DFT results

Hf2Mn3Ge (R-3m) was studied in r²SCAN, where its Im ε_inter at ħω = 3 eV equals 14 and its Im ε_inter at ħω = 5 eV equals 10.